## In$_{7}$ZrS$_{8}$ in Cm, #8, closely spaced dopants
DFT-PBEsol results
theoretical gap between filled and empty levels: 0.000 eV